DFT results

Pd₇Al₃ (C2/m, monoclinic), (110) face, 11.6 Å film | HSE06 | calculated energy band gap 0.00 eV